At the LAK on r2SCAN geometries level, a Zn atom (bonded to 4 O; 2.88 Å from the defect) at interstitial H (charge -1; as a hydroxyl; nearest metals Zn at 2.5 Å, Zn at 2.5 Å, Zn at 2.6 Å, Zn at 2.6 Å and Zn at 2.9 Å) in amorphous Ga-Zn oxide (Ga:Zn = 1:5) (remark: such values missed their lab check; a learned potential made the glass; it may ionize in a larger cell; metals trap two of the electrons, and in HSE06 such forms are almost never as stable as charge +1; includes a lasting rearrangement of the glass) shows a ⁶⁷Zn quadrupole coupling constant (C_Q) of -7.8 MHz.